Computed values

With r2SCAN, we obtain for Sr₂TeSeV₄O₁₆ [C2/m, no. 12] (at a pressure of 4.5 GPa) a hole mass (harmonic mean over directions) of 1.755 m_e.

Calculations on intermetallic RhPt₃ [Pm3̄m, no. 221] (-1.2% (001) biaxial strain) with PET-OMat-S (machine-learned potential) yield a lowest optical phonon at the zone centre (negative if imaginary) of 115.1 cm⁻¹.

Calculations on Sc₂In₂AlN₅ (scandium indium aluminum nitride) [R3m, no. 160] (ordering with R3m symmetry, 12% of pairs unlike) with r2SCAN yield an energy of formation of -1.07 eV per atom.

With HSE06, we obtain for Sr₂YBiO₂Te₃ [Cm, no. 8] (+1.2% (001) biaxial strain) a lattice constant a of 14.50 Å, a lattice constant b of 4.332 Å, a lattice constant c of 9.621 Å, a density of 5.747 g/cm³, a mean distance to the nearest neighbour of 2.497 Å and a shortest distance from Y to its first shell of neighbours of 2.034 Å.

With BEEF-vdW, we obtain for Nb8Mo6FeNi [Fmmm] a density of states within about 0.4 eV of the Fermi level of 0.807 states/eV per atom.

With LDA, we obtain for ZnCN₂ (zinc cyanamide) [P6₃/mmc, no. 194] a shear modulus (Hill average) of 28.04 GPa, a Young's modulus (Hill average) of 78.74 GPa, an elastic constant C11 of 172.6 GPa, an elastic constant C12 of 79.05 GPa and an elastic constant C13 of 97.46 GPa.

Calculations on intermetallic TiNi₅Cu₂ [I4/mmm, no. 139] ((001)-plane biaxial strain: +1.6%, cell clamped out of plane) with r2SCAN yield a calculated band gap of 0.00 eV.

With MACE-MPA-0 (machine-learned potential), we obtain for intermetallic LaNiSn [P6̄2m, no. 189] a lowest optical phonon at the zone centre (negative if imaginary) of 77.74 cm⁻¹.

Calculations on Ag3AsO3 [R3c] (-0.75% biaxial strain in the (0001) plane) with PBEsol yield a hole mass (harmonic mean over directions) of 1.188 m_e, an energy relative to the unstrained cell of 0.646 meV/atom and a mean in-plane stress, positive in tension of -0.764 GPa.

Calculations on NaAgRuCl₆ (sodium silver ruthenium chloride) [P312, no. 149] with MACE-MPA-0 (machine-learned potential) yield a volume of 26.5 Å³ per atom.

Calculations on MgCdGe₂As₄ [P1, no. 1] with r2SCAN yield a hole mass (harmonic mean over directions) of 0.127 m_e and an energy relative to the I-4 order of 0.337 meV/atom.

With r2SCAN, we obtain for intermetallic PdNiInBi [P4mm, no. 99] a density of states within about 0.2 eV of the Fermi level of 0.421 states/eV per atom and a mean Fermi velocity of 5.737 10⁵ m/s.

With PBEsol, we obtain for MnRuFeAl [F-43m] (remark: not the ground state) a volume of 12.0 Å³ per atom.

With GAM, we obtain for Ge₆H₁₆O₄P₂ [P1̄, no. 2] a calculated band gap of 3.23 eV.

Calculations on CuAlO₂ (cuprous aluminate) [C2, no. 5] with MACE-MPA-0 (machine-learned potential) (remark: doubtful) yield a shear modulus (Hill average) of 32.20 GPa, a Young's modulus (Hill average) of 89.32 GPa, a Poisson's ratio (Hill average) of 0.387, a longitudinal speed of sound in a polycrystal of 6.241 km/s, a transverse speed of sound in a polycrystal of 2.679 km/s and an elastic Debye temperature of 401.2 K.

With HSE06+D3(BJ), we obtain for TaTi₂Se₆ (tantalum titanium selenide) [C2/m, no. 12] (cell parameters taken from TaSn₂Se₆) a calculated band gap of 0.00 eV.

With MACE-MPA-0 (machine-learned potential), we obtain for intermetallic PdCu₄Ga [F4̄3m, no. 216] (remark: without LO-TO splitting) a top optical phonon of 344 cm⁻¹.

With r2SCAN, we obtain for Lu₄P₃Bi [Pm3̄m, no. 221] a shear modulus (Hill average) of 58.61 GPa, a Young's modulus (Hill average) of 141.6 GPa, an elastic constant C11 of 194.7 GPa, an elastic constant C12 of 23.72 GPa, an elastic constant C44 of 45.34 GPa and a Poisson's ratio (Hill average) of 0.208.

Calculations on W₂MoS₂Se₂Te₂ [P3m1, no. 156] with HSE06+D3(BJ) (remark: doubtful) yield a calculated smallest direct gap of 0.536 eV.

With LDA, we obtain for Sr₂Pd₂TeSeO₁₂ [C2, no. 5] a mean electron mass of 2.33 electron masses.

Calculations on MgCdZn₂S₄ (magnesium cadmium zinc sulfide) [R3m, no. 160] (+1.5% (0001) biaxial strain) with r2SCAN yield a mean electron mass of 0.20 electron masses.

Calculations on BaNiSe₂O₈ [R3̄, no. 148] with PBEsol (remark: doubtful) yield a mean electron mass of 3.92 electron masses.

Calculations on C₆H₇NO₃ [P2₁/m, no. 11] (at a pressure of 6 GPa) with rVV10 yield a lowest optical phonon at the zone centre (negative if imaginary) of -93.16 cm⁻¹.

With r2SCAN, we obtain for BaMnO₂ (barium manganese oxide) [P3₁21, no. 152] an energy of formation of -2.44 eV per atom.